zirconium pentatelluride (Cmcm)
functional: HSE06 + spin-orbit coupling
relaxation-time-normalized electrical conductivity of the undoped crystal parallel to the c axis at 300 K: 0.58 ×10¹⁸ per Ω m s
relaxation-time-normalized electrical conductivity of the undoped crystal parallel to the c axis at 600 K: 4.2 ×10¹⁸ per Ω m s
relaxation-time-normalized electrical conductivity of the undoped crystal parallel to the c axis at 900 K: 12 ×10¹⁸ per Ω m s